Calculated properties

At the PBEsol (partly with r²SCAN force constants) + T-matrix and Boltzmann transport level, a Na-for-Si substitution in beta-SiC (neutral defect with 3 unpaired electrons) (remark: the same calculation in r2SCAN missed its lab check; leaves out scattering by the defect's spin or reorientation; may not be converged in the phonon mesh; the change in the bonds probably reaches beyond the atoms calculated; rough, as it's largely extrapolated to long waves; from a small supercell, whose images affect the defect strongly) shows a lattice thermal conductivity at 300 K (1e21 defects/cm³) of 77.0 W/(m K).
According to HSE06 hybrid DFT, O on N's site in a stack of amorphous HfO2 between TiN(001) electrodes (in the electrode's outer plane at interface 1, at a site bonded to 5 Ti, 8.6×10¹³ per cm²) (remark: one site in one model) has a Bader charge of the O atom of -1.43 e.
According to RPBE//rev-vdW-DF2, the reaction WOI* → WO* + I* on Si-terminated tetragonal WSi2(112) (remark: this method puts whole depositions too far uphill) has a reaction energy (each species adsorbed separately) of -0.11 eV.
According to LAK on r²SCAN geometries, an O atom (bonded to 2 Ga and 2 Zn; 3.74 Å from the defect) at an O vacancy holding one H (charge +1; as H on metal; the missing O was bonded to 1 In, 1 Ga and 1 Zn; nearest metals Ga at 2.0 Å, In at 2.3 Å, Zn at 2.5 Å, Ga at 2.8 Å and Ga at 3.2 Å) in InGaZnO$_{4}$ in the amorphous state (remark: such values missed their lab check; a learned potential made the glass) has a quadrupole coupling C_Q of ¹⁷O of -2.85 MHz.
At the scalar-relativistic r²SCAN level, the isolated neutral Be–As diatomic system (lowest-energy state found, with respect to the isolated atoms) (remark: not checked against measurements) shows an interaction energy (0.8 Å apart) of 64.71 eV, an interaction energy (0.9 Å apart) of 42.38 eV, an interaction energy (1 Å apart) of 28.41 eV, an interaction energy (1.1 Å apart) of 19.05 eV, an interaction energy (1.2 Å apart) of 12.51 eV and an interaction energy (1.3 Å apart) of 7.952 eV.
According to HSE06 ΔSCF on r²SCAN+rVV10 geometries, a Hf atom (in C4H13HfN2; bonded to H and 2 N, and to 2 O of the surface) of the adsorbed product of the step O-Hf(NMe2)3* → O-HfH(NMe2)2* + MeN=CH2 (earlier: Hf(NMe2)4 binds at O-H and loses NMe2 as HNMe2) on hydroxylated monoclinic HfO2(-111), with 2.3 terminal OH and 2.3 bridging OH per nm² (coverage 0.76 per nm²) (remark: not checked against measurements; the product may have lower forms; less sure for a transition metal in a compound) has a core-level Hf 4f7/2 binding-energy shift (relative to Hf bonded to 4 N in gaseous Hf(NMe2)4) of 0.36 eV.
According to PBEsol on rescaled r²SCAN geometries, a suspended (11$\bar{2}$0)-oriented film, 1.78 nm in thickness, of MoP (P$\bar{6}$m2) (11 monolayers) (remark: functionals differ widely on its moments) has a largest atomic magnetic moment of 0.00 μB.
According to CCSD(T)//ωB97X-D3(BJ), the gas-phase oxidative addition of HI to Rh(acac) to give RhH(acac)I (acac: acetylacetonate) (remark: the same calculation in ωB97M-V missed its lab check on transition metals' reaction enthalpies; a ground state's spin is unsure) has a reaction enthalpy at 298 K of -210.4 kJ/mol.
According to rev-vdW-DF2//r²SCAN+rVV10, the reaction Cu* + 2 CH3COOH(g) → Cu(CH3COO)2(g) + H2(g) at the added Cu atom (originally bonded to 3 Cu) on Cu(111) carrying one adatom (1.37 nm² surface cell) (remark: not checked against measurements) has an overall reaction energy per atom removed of 0.82 eV.
At the transition-state theory on HSE06-D3(BJ)//r²SCAN+rVV10 level, the reaction Si2H6(g) → SiH3* + SiH3* (dissociative adsorption) at the two atoms of one dimer (bare Ge and bare Ge) on otherwise H-covered Si0.5Ge0.5(001)-2×1, strained to the lattice of Si (−2.0%) (2.36 nm² cell) (remark: r2SCAN+rVV10 missed its lab check on barriers; one random arrangement of the alloy) shows a log10 of the rate of crossing the barrier in s⁻¹ (from the gas at 1 Torr, per free site, 400 °C) of 2.7, a log10 of the rate of crossing the barrier in s⁻¹ (from the gas at 1 Torr, per free site, 600 °C) of 2.5, a log10 of the rate of crossing the barrier in s⁻¹ (from the gas at 1 Torr, per free site, 800 °C) of 2.4, a log10 of the rate of crossing the barrier in s⁻¹ (from the gas at 1 Torr, per free site, 1000 °C) of 2.3, a log10 of the rate constant of crossing the barrier in s⁻¹ (from the adsorbed state, 400 °C) of 8.7 and a log10 of the rate constant of crossing the barrier in s⁻¹ (from the adsorbed state, 600 °C) of 9.4.
At the r²SCAN ΔSCF on r²SCAN+rVV10 geometries level, a Cl atom (bonded to Al, and to Al of the surface) of intact adsorbed AlMe2Cl on amorphous Al$_{2}$O$_{3}$ with 7.2 F atoms/nm² (surface concentration Γ = 0.90 nm⁻²) (remark: its lab check passed, but had no case like this; one small patch, and a learned potential made the glass; the surface is metastable, as it has a lower form; a bond of the surface opens) shows a core-level Cl 2p3/2 binding energy (from the vacuum level of the adsorbate-free surface, calibrated to one measured line) of 205.85 eV.
According to RPBE at r²SCAN's lattice, O at an interstitial site neighboring a C-for-N substitution in β-Si$_{3}$N$_{4}$ (q = +2, point group C1) has a bond length O-C (at the defect) of 1.387 Å.